Simulation summary

With r2SCAN on r2SCAN+rVV10 geometries, we obtain for a free-standing brookite TiO$_{2}$ nanosheet with (100) faces and 6 cation layers (Miller indices referred to a 9.2 × 5.4 × 5.1 Å cell, 3 HF adsorbed per 28 Å² surface cell on each side) (remark: not checked against measurements; these methods wrongly put other TiO2 phases below rutile) a total energy minus the energies of bulk rutile (P42/mnm) and isolated HF at 0 K of -365.8 meV per cation and a parent-crystal energy referenced to the bulk P42/mnm rutile phase of -28.7 meV per cation.